Computed values

* Ir(111) slab with a p(2×2) array of O adatoms in threefold fcc positions (¼ monolayer), C atom (in C7H9Ru; bonded to 3 H and C) of the adsorbed product of the step Ru(EtCp)2 → Ru(EtCp)* + EtCp*, adsorbed at a surface density of 0.98 × 10¹⁴ per cm²: PBEsol ΔSCF on r2SCAN+rVV10 geometries (remark: its lab check passed, but had no case like this; the product may have lower forms) C 1s core-level binding energy (CLBE, Fermi-level reference, aligned to one measured peak) 284.65 eV
* fluorinated (111) surface of cubic bixbyite In2O3, 3.4 F atoms/nm², ligand transfer F* + Zn(CH3)2 → CH3* + ZnF(CH3), which hands CH3 to a top In atom (originally bonded to 3 O and 3 F), 1.78 nm^2 surface supercell: transition-state theory on ωB97M-V//r2SCAN+rVV10 (remark: r2SCAN+rVV10 missed its lab check on barriers; a higher saddle may lie on the way; the barrier may be largely the molecule's release from another site; the products lie above the transition state; the reagent may bind far more strongly at the surface's O) log10(k/s⁻¹) from the adsorbed state at 150 °C -0.4, log10(k/s⁻¹) from the adsorbed state at 250 °C 2.1, log10(k/s⁻¹) from the adsorbed state at 350 °C 3.8
* α-cristobalite SiO2(101) with 4.9 single silanols per nm², gain peak (mostly the bend of OH bonded to Si; the higher in wavenumber of 2 such) in the infrared difference spectrum (after less before, reacting groups only, field normal to the surface, 20 cm-1 line width) of the step O-H* + SiMe3(NEt2) → O-SiMe2(NEt2)* + CH4, 1.6 nm² cell: r2SCAN+rVV10 (remark: not checked against measurements; the product may have lower forms) ΔI_IR gained per cell (equal-height single line) 72 km/mol
* theta-Al2O3 (C2/m), F on O's site, on the O site with 3 Al neighbours at a mean 1.79 Å, net spin 0 μB at charge +1 and 1 μB at charge 0, in a metastable form at charge +1: DFT (r2SCAN) (remark: one charge is never the lowest (negative U); from an extrapolated curve; such barriers missed their lab check, and real ones can be far lower) E_b,n (classical, CC diagram, q = +1 before capture) 0.38 eV, Marcus electron-capture barrier, q = +1 0.39 eV, Marcus barrier for valence-band hole capture by the 0 charge state 0.69 eV
* CH on Si-terminated NbSi2(10-12) with 3.9 preadsorbed Si atoms per nm², cell cross-section 1.53 nm^2: rev-vdW-DF2 (remark: the surface itself rearranges; an adsorbed state may be short-lived; the search may have missed a lower arrangement of the layer) q_ads (Bader) -1.77 e, adsorption-induced work function shift Δφ 0.04 eV, wavenumber of the stiffest harmonic adsorbate mode 3080 cm^-1
* Zn-substituted InAlP2 (P-4m2, 12.5% of the Al sublattice, dopant concentration 1.4×10²¹ cm⁻³), ordered alloy, neutral dopants in a periodic supercell, undoped r2SCAN lattice parameters, without SOC: TASK on r2SCAN geometries (remark: the same calculation in HSE06 missed its lab check; the band edge that is followed isn't the host's outermost in this method) calculated E_g(charged) − E_g(neutral) for the undoped host with as many holes in jellium 0.064 eV
* the reaction C2H6* → C2H5* + H* on Al/Ru-terminated RuAl(110): r2SCAN+rVV10//rev-vdW-DF2 (remark: not checked against measurements; the slab's lower magnetic state isn't used) reaction energy E_rxn, non-interacting separate adsorbates -0.42 eV
* Si(100)-p(2×2) with tilted dimers and no adsorbates, reaction CoCp2 → Co(C5H5)* + C5H5* (dissociative adsorption), periodic surface cell, 1.18 nm²: RPBE//r2SCAN+rVV10 (remark: not checked against measurements) ΔE_ads before reaction (negative if bound) -0.90 eV, best-site reaction energy, separated reactants to product (best of the sites found) -1.42 eV
* Ge-Ge bond-breaking attack of OH⁻(aq) on the Ge(GeH3)(OH)2-GeH3 cluster model of germanium, no additional explicit waters, 1 M etchant, associative pathway: B3LYP-D4/C-PCM (remark: this method missed its lab check; with so few waters the barrier may be far off; ωB97M-V's barriers for Ge and SiGe are far above those from measured etch rates) increase in Gibbs energy at 25 °C across the pair of points setting the barrier in ωB97M-V 61.4 kJ/mol
* a single Co adatom on Cu(100) with a quarter monolayer of S: r2SCAN+rVV10 (remark: the added element's arrangement is assumed) shortest adatom–S bond length at the global-minimum site 2.25 angstrom, perpendicular height over the clean surface's highest atom, in the most favorable site 0.33 angstrom, Bader partial charge at the energetically preferred site 0.56 e, adatom local spin magnetic moment, magnitude, by Hirshfeld analysis at the energetically most favorable site 1.92 Bohr magnetons
* zinc-blende GaP (F-43m), O on P's site next to Zn on Ga's site, charge -1, spin 1/2, about Cs symmetry, nucleus: P with 4 Ga at 2.35 to 2.39 Å, 2.39 Å from the atom with the most spin: r2SCAN on HSE06 geometries (remark: this charge is never the stable one) Voronoi spin population of the atom 0.056 electrons
* clean W(110) surface, C atom (bonded to O and Ru, and to 3 W of the surface) of intact adsorbed RuCpEt(CO)2, adsorbed at a surface density of 0.88 × 10¹⁴ per cm²: r2SCAN ΔSCF on r2SCAN+rVV10 geometries (remark: not checked against measurements) core-level C 1s binding-energy shift (relative to C bonded to O and Ru in gaseous RuCpEt(CO)2, after adding the adsorbate-free surface's work function) -3.15 eV, initial-state part of the C 1s shift (relative to C bonded to O and Ru in gaseous RuCpEt(CO)2, after adding the adsorbate-free surface's work function) 0.32 eV, final-state (screening) part of the C 1s shift (relative to C bonded to O and Ru in gaseous RuCpEt(CO)2, after adding the adsorbate-free surface's work function) -3.47 eV
* a-In–Ga–Zn–O with cation ratio In:Ga:Zn = 1:3:6, O atom (bonded to 1 In, 1 Ga and 1 Zn; 3.47 Å from the defect) at an O vacancy (charge +2; the missing O was bonded to 1 In and 3 Zn; nearest metals Zn at 2.2 Å, Zn at 2.2 Å, Zn at 2.3 Å, In at 2.4 Å and Zn at 3.0 Å): DFT (r2SCAN) (remark: not checked against measurements; a learned potential made the glass; includes a lasting rearrangement of the glass; without the cell's charged background, about 0.2 eV higher per unit of positive charge; with the core hole its sign may differ) initial-state contribution to the O 1s binding energy shift from the average over O atoms in the defect-free film -0.29 eV, initial-state O 1s core-level binding energy shift relative to the same atom in the defect-free structure 0.02 eV
* adsorbed SiH3N(CH3)2 on the silicon-terminated (111) surface of NiSi2 already bearing 3.5 N(CH3)2 per square nanometer, cell cross-section 1.15 nm^2: optB88-vdW//rev-vdW-DF2 (remark: the same calculation in rev-vdW-DF2 missed its lab check on clean surfaces) binding energy to the surface (negative if bound) -0.63 eV
* a-In–Ga–Zn–O with cation ratio In:Ga:Zn = 10:1:1, In atom (neighbours O at 2.06, 2.08, 2.12, 2.15 and 2.49 Å; nearest metal In at 3.17 Å; 3.2 Å from the defect) at interstitial H (charge +1; as a hydroxyl; nearest metals In at 2.5 Å, In at 2.6 Å, In at 2.6 Å, In at 2.7 Å and In at 3.2 Å): HSE06 on r2SCAN geometries (remark: such values missed their lab check, which had only other elements; a learned potential made the glass) ¹¹⁵In quadrupolar coupling constant C_Q -257 MHz, η_Q 0.81
* zinc-blende SiGe, vacancy–Ga defect pair (Vac_Ge–Ga_Si), alloy with ordered site occupancy, spin-only moment 0 μ_B at charge state +1, 1 μ_B at charge state 0: hybrid DFT (HSE06) (remark: the same atoms are lower as another defect) configuration-coordinate difference ΔQ between the q = +1 and q = 0 equilibrium geometries 3.87 amu^½ Å, peak atomic displacement for the +1/0 charge-state pair 0.31 angstrom
* gaseous GeF3I, name: trifluoroiodogermane: binary-encounter-Bethe (BEB) theory on G0W0 levels//ωB97X-D3(BJ) (remark: this method missed its lab check) σ_max (total electron-impact ionization) 10.3 Å²
* amorphous In-Zn-O with In:Zn = 1:2, O atom (bonded to 4 Zn; 3.82 Å from the defect) at interstitial H (charge -1; as a hydroxyl; nearest metals Zn at 2.2 Å, Zn at 2.5 Å, Zn at 2.6 Å, In at 2.8 Å and In at 2.9 Å): LAK on r2SCAN geometries (remark: such values missed their lab check; a learned potential made the glass; it may ionize in a larger cell; metals trap two of the electrons, and in HSE06 such forms are almost never as stable as charge +1) electric quadrupole coupling constant C_Q of the O-17 nucleus 1.62 MHz
* ZrC (zirconium carbide) (Fm-3m), Rh_i migration: RPBE on r2SCAN geometries (remark: not checked against measurements) 3D migration barrier 1.46 eV, highest saddle-point energy along the Rh diffusion path relative to bulk Rh 7.54 eV, relative energy of the true interstitial configuration, referenced to the most stable configuration with the atom on a host site 0.94 eV, migration barrier for purely interstitial diffusion, without occupying a host lattice site 0.52 eV
* hydroxylated (-111) surface of monoclinic HfO2 with 2.3 terminal and 2.3 bridging OH groups per nm², N atom (in C16H41HfN4; bonded to 2 C and Hf; one of 3 alike) of reacted Hf(NEt2)4 (turned into C16H41HfN4 (with H from the slab, on O)), adsorbed at a surface density of 0.57 × 10¹⁴ per cm²: r2SCAN on r2SCAN+rVV10 geometries (remark: other products may be lower) net Bader charge of the nitrogen atom in the ground state -1.30 e, final-state Bader charge of N, including the core-hole charge -1.20 e, increase in the adsorbate's Bader electron population with the core hole (an overestimate of the charge transfer) 0.13, initial-state ΔBE(N 1s) range across like atoms (max − min) 0.18 eV
* gas-phase addition of SiH2Cl2 onto Nb((CH3)3CN)(N(CH3)2)3, yielding the adduct Nb(SiH2ClNC(CH3)3)(N(CH3)2)3Cl: ωB97M-V//ωB97X-D3(BJ) Eckart-barrier tunneling enhancement factor at the highest saddle point at 100 °C 1, Eckart-barrier tunneling enhancement factor at the highest saddle point at 200 °C 1, Eckart-barrier tunneling enhancement factor at the highest saddle point at 300 °C 1, Eckart-barrier tunneling enhancement factor at the highest saddle point at 400 °C 1
* (0001)-oriented beta-Si3N4 with surface concentrations of 6.0 NH2/nm2 and 6.0 NH/nm2, reaction N-H* + Ge(OMe)4 → N-Ge(OMe)3* + MeOH (first ligand exchange), slab area 1.50 nm² per cell: r2SCAN+rVV10 post-reaction bond distance R(Ge-N) of the newly formed bond 1.79 angstrom
* SiH2I2 adsorbed on Ni-terminated δ-Ni2Si(100) (axes b < a < c) precovered with 22.9 Ni per nm², 1.05 nm² cell: rev-vdW-DF2 (remark: this method missed its lab check on clean surfaces; it may split as it lands) binding energy to the surface (negative if bound) -1.60 eV
* HfO2:Gd (Pca2₁, 6.25% cation-site substitution, 1.56% of O sites vacant for charge balance), (001) thin film, -3% epitaxial strain, one Hf30Gd2O63 SQS supercell, lowest unconstrained path found for ferroelectric switching of 32 f.u.: r2SCAN+rVV10 (remark: 4f levels left out) saddle-point volume per cation site 32.32 Å3, calculated electronic band gap (at the transition state) 3.9 eV